{"formula": "MgPdZn2Ga", "sg": "Cmcm", "xc": "r²SCAN", "reflection dip wavelength λ_dip [nm]": 660, "reflectance R(λ_dip) [%]": 63}